First-principles data

* Ga<sub>3</sub>AlP<sub>3</sub>As (R3m, No. 160), under biaxial strain of -3% in the (11-20) plane: PBEsol out-of-plane strain ε<sub>⊥</sub> for the (11-20) orientation 1.974 %
* Ge5Si (P3m1): GW (G₀W₀@PBEsol) calculated band gap 0.67 eV
* TaCo<sub>2</sub> (Fd-3m, No. 227): SevenNet-0 (machine-learned potential) lowest ω<sub>opt</sub>(Γ) (< 0 if imaginary) 57.11 cm^-1
* Cu<sub>2</sub>HgHfS<sub>4</sub> (I-42m, No. 121): PBE single-crystal elastic constant C13 57.62 GPa, single-crystal elastic constant C33 83.62 GPa, single-crystal elastic constant C44 18.90 GPa, ν<sub>VRH</sub> 0.384, longitudinal wave velocity of the polycrystalline aggregate 3.808 km s⁻¹, polycrystalline transverse sound velocity 1.651 km s⁻¹